Calculated properties

According to r²SCAN+rVV10, the (100) surface of LiIn2S4 in Fd-3m has a surface formation energy of 0.24 J/m2.